AsGa2InLi2 (space group P3m1, No. 156) | PET-OMAD-S (machine-learned potential) | lowest zone-center optical phonon frequency (negative if imaginary) 48.72 1/cm
ordered CdS0.4Se0.4Te0.2 (space group R3m, No. 160) | PET-OMat-S (machine-learned potential) | formation energy from the elements -0.58 eV/atom
GaSc3N4 (space group Pm) | PBE | mean bond length between the Sc site and its 4 nearest neighbours 2.151 Å
BiLi2NbSe6 (space group R-3, No. 148) | AM05 | formation energy from the elements -0.54 eV/atom